We ran r²SCAN+rVV10 on the reaction Hf(NMe2)4 → C8H23HfN4* + H* (by C-H scission; Hf(NMe2)4 = tetrakis(dimethylamido)hafnium) at a full inhibitor layer of pyridine (bound by pyridine → pyridine*; 2.5 per nm²) on clean Ru(0001) (1.57 nm² cell) (remark: not checked against measurements; the inhibitors move aside, over an unknown barrier) and found that its reaction energy to the adsorbed products, relative to the separated reactants is -0.34 eV.
We ran rev-vdW-DF2//r²SCAN+rVV10 on the reaction O-H* + Ru(EtCp)(dmpd) → O-Ru(dmpd)* + EtCpH (Ru(EtCp)(dmpd) = (2,4-dimethylpentadienyl)(ethylcyclopentadienyl)ruthenium) on amorphous SiO₂ with 4.1×10¹⁴ OH/cm² (1.45 nm² cell) (remark: not checked against measurements; one patch of a glass that a learned potential made; the slab has a lower form) and found that its reaction energy to the adsorbed products, relative to the separated reactants is -0.31 eV, its ΔE_rxn (separated reactants → separated products) is 1.20 eV and its reaction energy for desorption of the gaseous product is 1.51 eV.
When CH₃NH₂* dissociation into CH₃* and NH₂* on Mo(110) is calculated with rev-vdW-DF2 (remark: not checked against measurements), the reaction energy with each species adsorbed separately is -1.22 eV.
We ran r²SCAN+rVV10 on the etch step HF(g) → F (on 1 Hf) + H (on 1 O) (HF splitting its H-F bond, starting over Hf and O) on fluorinated monoclinic HfO2(001), with 7.6 bridging F per nm² (1.06 nm² cell) (remark: not checked against measurements; the surface is metastable, as it has a lower form) and found that its ΔE_rxn (separated reactants → product) is -1.67 eV.